Computed values

formula & symmetry & method & E$_{form}$ [eV atom⁻¹] \\
\hline
triclinic C$_{7}$H$_{6}$Cl$_{2}$O$_{3}$S & P$\bar{1}$ & r2SCAN+rVV10 & -0.34 \\